With HSE06 on r²SCAN geometries, we obtain for an O atom (bonded to 2 Ga and 2 Zn; 3.10 Å from the defect) at an O vacancy holding two H (charge +2; as one H on metal and a hydroxyl; the missing O was bonded to 1 In, 1 Ga and 1 Zn; nearest metals In at 2.0 Å, Ga at 2.0 Å, Zn at 2.5 Å, Zn at 2.9 Å and Ga at 2.9 Å) in InGaZnO4 quenched into the amorphous state at 3 K ps⁻¹ (remark: such values missed their lab check; a learned potential made the glass) a quadrupole coupling C_Q of ¹⁷O of 3.21 MHz. With HSE06-D3(BJ)//r²SCAN+rVV10, we obtain for the etch step (*N)2(*NH)Si(CF3) + H2O(g) → (*N)2Si(CF3)(OH) + *NH2 (H2O breaking the Si-N back bond (to *NH)) on β-Si3N4(0001) with 6.0 NH2 and 6.0 NH per nm² (1.50 nm² cell) (remark: not checked against measurements) an adsorption energy before reaction (negative if bound) of -0.46 eV and a reaction energy (from the separated reactants to the product) of 1.75 eV. With ωB97X-V, we obtain for the transition state of the gas-phase reaction MoOF4 + SiH3NHSiH3 → MoO(N(SiH3)2)F3 + HF (singlet path; second reactant: a molecular model of an imide bridge; surface modeled: silicon nitride) a magnitude of the imaginary frequency of 733 cm-1 and a total Hirshfeld charge on the first reactant's atoms of -0.01 e. With rev-vdW-DF2, we obtain for the surface reaction Ru(acac)2(ads) → Ru(acac)(ads) + acac(ads) on Ru(0001) (acac: acetylacetonate) a Ru-O distance in the transition state (breaking bond) of 2.62 Å, a magnitude of the transition state's imaginary frequency (rigid slab) of 20 cm-1, a net Bader charge on the adsorbate in the transition state of -1.40 e and a zero-point correction to the forward barrier of -0.04 eV. Calculations on the reaction O-H* + RuO4 → O-RuO3(OH)* on amorphous SiO2 with a methylated surface, used as a model of SiOCH, having 2.8 Si-CH3 and 1.4 OH per square nanometer (1.45 nm² supercell) with r²SCAN+rVV10 (remark: one patch of a glass that a learned potential made; the slab may have a lower form) yield a Bader charge of the reacting H atom at the transition state of 0.65 e and a Bader charge of the reacting Ru atom at the transition state of 2.44 e. Calculations on the gas-phase dissociative electron attachment e⁻ + Et2O → CH3CH2OCH2 + CH3⁻ (parent molecule: diethyl ether) with CCSD(T)//ωB97X-D3(BJ) (remark: not checked against measurements) yield a thermochemical threshold energy at 0 K of 3.62 eV. With ωB97X-D3(BJ), we obtain for the transition state of the gas-phase ligand exchange Ni(CH2CHCH2)Cp + SiH2Cl2 → NiHCp + SiHCl2CH2CHCH2 (triplet path) a magnitude of the imaginary frequency of 34 cm-1, a Ni-Si distance (additional bond between the two reactants) of 2.48 Å, a Ni-Si Mayer bond order (additional bond between the two reactants) of 0.36, a total Hirshfeld charge on the first reactant's atoms of 0.27 e and a net spin population on the first reactant's atoms of 1.88. Calculations on solid Y(iPr-guan)3 (molecular solid, P-1, 2 f.u. per primitive cell) with rev-vdW-DF2 yield a mean Y-N bond length of 2.382 Å, a shortest intermolecular H-H contact of 2.18 Å, a shortest intermolecular C-H contact of 2.77 Å and a shortest intermolecular C-C contact of 3.50 Å. With CCSD(T)//ωB97X-D3(BJ), we obtain for ion-pair production in the gas phase (e + IrS2 → IrS⁺ + S⁻ + e) (remark: not checked against measurements; some of this molecule's thresholds have a large triples correction) a thermochemical threshold energy at 0 K of 10.89 eV. With r²SCAN+rVV10, we obtain for SiHCl3 on clean Co(0001) (non-dissociative adsorption, θ = 1.19 nm⁻²) (remark: at best metastable, as a reacted form is lower in r2SCAN+rVV10) a deformation energy of the surface of 0.01 eV, a deformation energy of the adsorbate of 0.00 eV, an interaction energy of the deformed adsorbate and surface of -0.53 eV, a nonlocal dispersion term of the adsorption energy of -0.40 eV, a zero-point energy change on adsorption of 0.00 eV and a highest harmonic wavenumber of the adsorbate of 2295 cm-1. With PBE0-D3(BJ)//ωB97X-D3(BJ), we obtain for the loss of Cl⁻ from MnO3Cl on gas-phase electron attachment to leave neutral MnO3 (remark: not checked against measurements; the double hybrid and the other functionals disagree) a thermochemical threshold energy at 0 K of -1.22 eV. Calculations on C at the B position (CB) in cubic BAs (chemical potentials referenced to the elemental phases) with rev-vdW-DF2 with HSE06 band edges (remark: not checked against measurements) yield a formation energy with Fermi level in mid gap of 2.63 eV and a most stable charge with Fermi level in mid gap of 1 e. With RPBE//rev-vdW-DF2, we obtain for the reaction NbCp(CO)4* → NbCp(CO)3* + CO* on Si-terminated NbSi2(10-12) an energy of the transition state relative to the gas-phase reactant of 0.92 eV. With HSE06 on r²SCAN+rVV10 geometries, we obtain for rutile TiO2 with 2 Ga for Ti and 1 O vacancy in 8 formula units (lowest arrangement found, stress-free, space group P1) (remark: not checked against measurements) a theoretical band gap of 3.69 eV. Calculations on the reaction GeCl4 → GeCl3* + Cl* (opening one of the surface's Si-Si bonds) on 2×1-reconstructed Si(100) with both atoms of each dimer terminated by one H apiece (1.18 nm² supercell) with r²SCAN+rVV10 (remark: not checked against measurements) yield a reaction energy (from the separated reactants to the adsorbed products) of -0.84 eV. Calculations on an extra Co atom in porous organosilicate glass (SiCOH) with two methyl groups to three Si (charge 0, mean over cells) with r2SCAN (remark: not checked against measurements; the glass is a bond-switching model; charge or spin leaves the guest in some cells; a saddle is unconfirmed; a lower path may be missing; an electronic state is unsure) yield a barrier to migrate 10 Å from its lowest site of 2.43 eV.